| Crystal | Space group | Case | Theory | Remark | Result | lab value |
|---|---|---|---|---|---|---|
| SnPbSSe | Cm, #8 | selenium-site arsenic (next to 2 Pb and 3 Sn), on 1 of 6 sublattice sites | rVV10 | - | substitution energy 1.55 eV | - |
| Hf2SeTe3 | P-3m1 | neutral Li interstitial, 36-atom cell, from the pure elements | SevenNet-0+D3(BJ) (machine-learned potential) | - | formation energy -1.51 eV | - |
| A15 elemental chromium | - | (001) surface plane, 12.9 Å thin film | MACE-MPA-0 (machine-learned potential) | - | surface energy γ 3.06 J/m^2 | Cr (bcc, Im-3m): mean surface energy = 2.2 J/m² |
| Ti3W4 | Fmm2 | (100) surface, 7.9 Å film | r²SCAN+rVV10 | - | computed band gap 0.00 eV | - |
| Bi2Pb2RbCs | Imm2, #44 | (010) surface plane, 14.0 Å thin film | N12 | - | ionization energy 3.15 eV | - |
| Sc2SbS | R3m, #160 | (11-20) surface plane, 3.7 Å thin film | PBEsol | - | average DOS within approximately ±0.2 eV of the Fermi level 0.644 states/eV per atom | - |
| GaCo2AgF8 | Cmmm, #65 | neutral gallium-on-cobalt antisite defect, cell size N_atoms = 24 | r²SCAN | not the ground state | avg. 1NN radial relaxation around the defect (+ outward, − inward) -0.160 Å; largest displacement magnitude among host-lattice atoms 0.367 Å | - |
| SnGeSe2 | - | sheet | PBEsol | - | unit-cell edge length a 4.161 Å; cell parameter along the b axis 8.194 Å; thickness t measured between outermost atomic centres 2.761 Å | - |
| MnTaGe | P-62m, #189 | tantalum-site tungsten, on 1 of 9 sublattice sites | PBEsol+DMFT | - | max. long-lived d moment (PM state) 1.288 μ_B; largest instantaneous d-shell moment m_inst 2.318 μ_B | - |
| cation-ordered rocksalt trilithium niobate | - | oxygen-site arsenic (next to 5 Li and 1 Nb), on 1 of 16 sublattice sites | LDA | - | net magnetic moment of the simulation cell (spin only) 0.999 μ_B; highest spin magnetic moment among all atomic sites 0.335 μ_B | - |
| α-SnO | P4/nmm | Fe substituting for Sn, 1 in 16 | r²SCAN | doubtful: it includes the strain energy of another functional's geometry | substitution energy 0.61 eV | - |
| ZnLaSi | I41md, #109 | (110) surface plane, 4.5 Å thin film | r²SCAN | - | computed band gap 0.00 eV | - |
| CuNi | R-3m, #166 | - | LDA | - | average DOS within approximately ±0.2 eV of the Fermi level 1.132 states/eV per atom; mean carrier speed at the Fermi energy 2.628 10⁵ m/s; electron spin polarization in an energy window around E_F -58.54 %; highest spin magnetic moment among all atomic sites 0.396 μ_B | - |
| Ga2In2SeTe3 | P3m1, #156 | neutral selenium-site vacancy, cell size N_atoms = 32 | HSE06+D3(BJ) | - | computed widest DOS gap near the Fermi level E_F 0.420 eV; computed energy gap between occupied and unoccupied states 0.420 eV | - |
| Al4PSb3 | Cm, #8 | - | r²SCAN | - | computed band gap 0.66 eV | - |
| MoZr5 | P4/mmm, #123 | zirconium-site tantalum (next to 4 Mo and 9 Zr), on 1 of 20 sublattice sites | PBEsol | - | substitution energy -0.06 eV | - |